Simulation summary

With LDA, we obtain for monoclinic ordered Sc₃As₂Te₀.₅S₀.₅ [No. 12] an enthalpy of formation of -1.60 eV/atom.
With r²SCAN, we obtain for cubic Sb1 Ta1 [No. 198] an electronic DOS in a window of about ±0.4 eV centered on the Fermi energy of 0.648 states/eV per atom, an arithmetic mean of the Voigt and Reuss shear moduli of 67.20 GPa, an isotropic Young's modulus in the Voigt–Reuss–Hill (VRH) scheme of 176.1 GPa, a C11 of 249.6 GPa, a C12 of 107.3 GPa and a C44 of 64.68 GPa.
With LDA, we obtain for Sn_Ge in β-molybdenum digermanide [No. 139] (1-in-18 replacement) an electronic DOS in a window of about ±0.4 eV centered on the Fermi energy of 0.272 states/eV per atom.
Calculations on orthorhombic Au13 Cu3 [No. 38] with r2SCAN-L yield an electronic DOS in a window of about ±0.4 eV centered on the Fermi energy of 0.271 states/eV per atom.
Calculations on a (101) film of Co1 In2 (around 8 angstroms thick, outermost cobalt swapped out for iron) with HSE06 yield a computed bandgap of 0.00 eV.
With BEEF-vdW, we obtain for monoclinic Al2 In4 Sr3(010) [No. 12] (thickness t = 9.7 Å) a computed bandgap of 0.00 eV.
Calculations on neutral V_Te (next to 3 Mg and 1 Zn) in trigonal Mg1 Se2 Te1 Zn2 [No. 156] (48-atom cell, μi = μi(pure element)) with PBEsol yield an E_form of 2.41 eV.
Calculations on neutral Caᵢ in monoclinic Ca3 In8 Mg3 [No. 12] (28-atom simulation cell) with HSE06 yield an electronic DOS in a window of about ±0.4 eV centered on the Fermi energy of 0.325 states/eV per atom.
With r2SCAN+SOC, we obtain for tetragonal Ir1 Pt1 Sc2(110) [No. 123] (thickness t = 9.1 Å) (remark: doubtful) an electronic DOS in a window of about ±0.2 eV centered on the Fermi energy of 0.612 states/eV per atom.
With HSE06, we obtain for trigonal Au6 Ca2 Sb1(101̄0) [No. 164] (thickness t = 16.5 Å) (remark: doubtful: it includes the strain energy of another functional's geometry) a surface energy σ of 0.81 J/m2.
With PBEsol, we obtain for trigonal Ba3 Nb2 O9 Sr1 [No. 164] (remark: doubtful: the result may have an error that comes from the set-up or the analysis) a me* of 0.76 mₑ.
With HSE03+SOC, we obtain for the (110) surface of CaMgLa2 [P4/mmm] (8.5 Å film) an electronic DOS in a window of about ±0.2 eV centered on the Fermi energy of 0.756 states/eV per atom.